formula  symmetry  system  method  remark  result
ordered In0.5Ga0.5S  P6_3mc, hexagonal  2D slab, 3 layers  HSE06@PBE  -  calculated VBM–CBM gap 1.9 eV
D03 triiron silicide(110) surface  -  7.9 Å film  PBE  -  surface formation energy 2.2 J m-2
BiSbSeTe2  R3m  -  r²SCAN+D3(BJ)  -  hole effective mass (harmonic mean over directions) 0.064 m_e
Hf2Zr3CN4  Cm, monoclinic  neutral missing Zr atom (site 1 of 3), 30-atom cell, from the pure elements  LDA  doubtful: it includes the strain energy of another functional's geometry  E_f 6.2 eV